DFT results

rhombohedral MgHg6Se5Te2 (space group R3m, #160) (biaxially strained by -2.4% in the (0001) plane) was studied in PBEsol, where its lowest optical phonon at the zone centre (negative if imaginary) equals 12.95 cm⁻¹.
Within rVV10, orthorhombic ZrPbS3Se (space group Cmc2_1, #36) is found to have a hole mass (harmonic mean over directions) of 0.564 m_e, a shear modulus (Hill average) of 13.58 GPa, a Young's modulus (Hill average) of 34.59 GPa, a highest zone-centre vibration of the computed cell of 488.0 cm⁻¹ and a Poisson's ratio (Hill average) of 0.274.